Computed values

Q: What does TM give for the neutral Va(Ir) defect in ullmannite-type IrBiTe (48-atom cell, chemical potentials of the pure elements) (remark: doubtful: it includes the strain energy of another functional's geometry)?
A: The E_f is 1.75 eV.

Task: estimate the LDA result for the neutral Ni(Pd) defect (next to 2 Fe, 4 Ni and 6 Pd) in Fe1 Ni1 Pd2 (P2/m) (32-atom cell, chemical potentials of the pure elements) (remark: doubtful: it includes the strain energy of another functional's geometry).
Answer: E_f 0.29 eV

Task: estimate the GGA-PBEsol result for the neutral Va(W) defect (site 1 of 2) in Nb5 W3 (P4/mmm) (supercell of 32 atoms, under niobium-rich conditions).
Answer: E_f 2.80 eV

Q: What does GGA-PBEsol give for a neutral I vacancy in Ba4Se2IBr (P2/m) (32-atom cell, from the pure elements)?
A: The E_f is 3.48 eV.

Task: estimate the vdW-DF3-opt1 result for the neutral Va(Sb) defect (site 3 of 7) in Ga6 In1 Sb7 (P1) (28-atom cell, chemical potentials of the pure elements) (remark: doubtful: it includes the strain energy of another functional's geometry).
Answer: E_f 2.63 eV

Task: estimate the r²SCAN result for the neutral Ge(V) defect in Ge1 Ta1 V1 (P4/nmm) (24-atom cell, chemical potentials of the pure elements).
Answer: E_f 1.70 eV

Task: estimate the GGA-PBEsol result for a neutral As vacancy (9-fold site) in ScRh6As4 (P-6m2) (33-atom cell, from the pure elements).
Answer: E_f 2.64 eV

Task: estimate the GGA-PBEsol result for the neutral Hf(Zr) defect (15-fold site) in Ga3 Hf3 Sb3 Zr7 (P-62m) (32-atom cell, chemical potentials of the pure elements).
Answer: E_f 0.28 eV

Q: What does MS-B86bl give for a neutral Au vacancy (next to 3 Ag, 1 Au and 8 Pd) in Pd4Au2Ag (P1) (28-atom cell, from the pure elements) (remark: doubtful: it includes the strain energy of another functional's geometry)?
A: The E_f is 1.69 eV.

Q: What does SevenNet-0 (machine-learned potential) give for the neutral Va(Hf) defect in Al1 C2 Hf1 Nb2 (P63/mmc) (48-atom cell, chemical potentials of the pure elements)?
A: The E_f is 5.58 eV.

Q: What does GGA-PBEsol give for the neutral Va(P) defect (site 2 of 7) in As1 Nb6 P7 Ta2 (Pm) (32-atom cell, chemical potentials of the pure elements)?
A: The E_f is 4.43 eV.

Task: estimate the HSE result for the neutral N(i) defect in Ga2 N4 Sn1 Zn1 (Pmm2) (32-atom cell, chemical potentials of the pure elements) (remark: doubtful: it includes the strain energy of another functional's geometry).
Answer: E_f 3.96 eV

Task: estimate the HSE result for a neutral Se vacancy in Au3VSe4 (P-43m) (32-atom cell, from the pure elements) (remark: doubtful: it includes the strain energy of another functional's geometry).
Answer: E_f 1.42 eV

Task: estimate the HSE result for the neutral Va(Pd) defect in Pd4 Sr2 Zn5 (Fmmm) (33-atom cell, chemical potentials of the pure elements) (remark: doubtful: it includes the strain energy of another functional's geometry).
Answer: E_f 1.87 eV

Q: What does SOGGA11 give for the neutral Va(Nb) defect in Nb1 Sb1 Zr1 (Pnma) (24-atom cell, chemical potentials of the pure elements) (remark: doubtful: it includes the strain energy of another functional's geometry)?
A: The E_f is 0.98 eV.

Task: estimate the r²SCAN result for the neutral Sc(Au) defect in Au1 Ga2 Sc4 Zn1 (R-3m) (32-atom cell, chemical potentials of the pure elements).
Answer: E_f 2.09 eV

Q: What does r²SCAN give for the neutral In(i) defect in Ag1 In5 La1 (P4/mmm) (28-atom cell, chemical potentials of the pure elements)?
A: The E_f is 0.74 eV.

Q: What does PET-OMAD-S (machine-learned potential) give for a neutral Te vacancy (next to 1 Cd, 1 Hg and 2 Mg) in Mg2Cd2HgTe5 (C2) (30-atom cell, from the pure elements)?
A: The E_f is 2.09 eV.

Q: What does mBEEF give for a neutral Au vacancy (next to 6 Au, 4 Fr and 4 Rb) in FrRb2Au3 (P4/mmm) (24-atom cell, from the pure elements) (remark: doubtful: it includes the strain energy of another functional's geometry)?
A: The E_f is 0.54 eV.

Q: What does HSE give for the neutral Va(Sc) defect (site 1 of 2) in In3 N8 Sc3 Y2 (Cmm2) (32-atom cell, chemical potentials of the pure elements) (remark: doubtful: it includes the strain energy of another functional's geometry)?
A: The E_f is 9.88 eV.

Q: What does r²SCAN give for a neutral W vacancy (site 1 of 2) in VW3Cr2B4 (C2) (30-atom cell, from the pure elements)?
A: The E_f is 2.97 eV.

Q: What does vdW-DF2 give for the neutral Sb(In) defect (4-fold site) in Ag1 In4 Sb1 Se8 (R3m) (28-atom cell, chemical potentials of the pure elements) (remark: doubtful: it includes the strain energy of another functional's geometry)?
A: The E_f is 1.54 eV.

Q: What does GGA-PBEsol give for the neutral Va(Cu) defect (site 1 of 2) in Ag1 Cu6 In1 (P-6m2) (24-atom cell, chemical potentials of the pure elements)?
A: The E_f is 0.79 eV.

Task: estimate the TPSS result for the neutral Ge(Ag) defect in Ag1 Ba1 Ge1 Mg2 (I4mm) (25-atom cell, chemical potentials of the pure elements) (remark: doubtful: it includes the strain energy of another functional's geometry).
Answer: E_f -0.91 eV

Task: estimate the HSE result for the neutral Va(Zn) defect in La5 Pd5 Zn2 (C2/m) (36-atom cell, chemical potentials of the pure elements) (remark: doubtful: it includes the strain energy of another functional's geometry).
Answer: E_f 0.75 eV

Task: estimate the HSE result for the neutral Va(Ge) defect in Ge1 Ni3 Si2 (P21/m) (24-atom cell, chemical potentials of the pure elements) (remark: doubtful: it includes the strain energy of another functional's geometry).
Answer: E_f 1.21 eV

Q: What does SG4 give for the neutral C(i) defect in Pd1 Te2 (Pnma) (supercell of 24 atoms, under tellurium-rich conditions) (remark: doubtful: it includes the strain energy of another functional's geometry)?
A: The E_f is 3.55 eV.

Task: estimate the LDA result for the neutral Va(Ge) defect (next to 4 Ni, 1 Pd and 4 Rh) in Ge2 Ni2 Pd1 Rh1 (P4mm) (24-atom cell, chemical potentials of the pure elements) (remark: doubtful: it includes the strain energy of another functional's geometry).
Answer: E_f 4.24 eV

Task: estimate the GGA-PBEsol result for a neutral Hf interstitial in Hf5Ga2Sb (Fmmm) (32-atom cell, from the pure elements).
Answer: E_f 3.75 eV

Q: What does r²SCAN give for the neutral Va(Ti) defect in half-Heusler TiPdGe (48-atom cell, chemical potentials of the pure elements)?
A: The E_f is 3.95 eV.

Q: What does rMS-RPBEl give for a neutral P interstitial in Al2NP (P-4m2) (32-atom cell, from the pure elements) (remark: doubtful: it includes the strain energy of another functional's geometry)?
A: The E_f is 2.15 eV.

Task: estimate the r²SCAN result for the neutral Va(In) defect (next to 4 In and 8 Ti) in Ag1 In3 Ti4 (I4/mmm) (32-atom cell, chemical potentials of the pure elements).
Answer: E_f 2.42 eV